{"compound": "dried amorphous SiO2, with strained, exposed Si and 1.4 free OH per nm²", "system": "reaction O-H* + Si2Cl6 → O-Si(SiCl3)Cl2* + HCl (first ligand exchange; SiCl3 = trichlorosilyl), computational cell spanning 1.45 nm^2", "method": "r2SCAN+rVV10", "remark": "not checked against measurements; includes a rearrangement after desorption; one patch of a glass that a learned potential made", "desorption energy E_des of the gaseous product [eV]": -0.22}